YGe(001) on top of SrBi2Ta2O9(100) | r2SCAN+rVV10 | shortest interfacial contact distance 2.08 Å | dipole-induced potential shift at the interface -2.24 eV
tetragonal BaTiO3(100) on top of Cu2CdGeTe4(001) | r2SCAN+rVV10 | shortest interfacial contact distance 1.92 Å